| formula | symmetry | case | method | remark | result |
|---|---|---|---|---|---|
| Ca₂AsI | P3m1 | under +3.38% shear between [0001] and [11̄00] | DFT-r2SCAN | doubtful | m_h* (harmonic average over directions) 1.086 m0 |
| rutile VO₂ | - | ε_[110] = +3%, uniaxial | BEEF-vdW | - | net spin moment 0.33 Bohr magnetons per atom |
| CsCl-type HfRu | - | - | WC | - | DOS within ~0.2 eV of E_F 0.235 states/eV per atom; average electron speed at the Fermi level 7.027 10⁵ m/s; isotropic shear modulus μ (Hill approximation) 105.5 GPa; polycrystalline Young's modulus (Hill) 272.6 GPa; elastic stiffness constant C11 406.7 GPa; elastic stiffness constant C12 124.2 GPa |
| Mn3Pt7 | C2/m | -1% uniaxial strain along [010] | DFT-r2SCAN | - | DOS within ~0.2 eV of E_F 0.711 states/eV per atom; spin polarization near the Fermi level 13.71 %; largest on-site spin moment 4.086 μ_B; total energy per atom referenced to zero strain 0.765 meV per atom; tension-positive uniaxial stress -1.465 GPa |